* Ba3Al6Si2O16 (C2), (010) surface: r²SCAN (remark: may be polar) surface energy γ 1.34 J m-2
* Ca-Au-Ga compound CaAu2Ga8 (I4/mmm), (101)-oriented surface: GGA-PBEsol surface energy γ 0.82 J m-2